Calculated properties

Compound, System, Functional, Remark, "Energy of adsorption, negative when adsorption is favorable [eV]"
SiH4 adsorbed on fluorinated α-Al2O3(0001) with 5.1 terminal F and 5.1 bridging F per nm², "intact molecule, surface coverage 0.73 nm^-2", rev-vdW-DF2//r2SCAN+rVV10, not checked against measurements, -0.25
"CF2 adsorption on OH- and H-covered Si(100)-2×1, one OH and one H per dimer, all OH on the same side of the row", "intact molecule, surface coverage 0.85 nm^-2", HSE06-D3//r2SCAN+rVV10, "not checked against measurements; at best metastable, as a reacted form is lower in r2SCAN+rVV10", -0.40